Calculated properties

crystal	space group	functional	states at the Fermi level [per eV per atom]
Hf2InAl	P4/mmm	DFT (r2SCAN)	0.60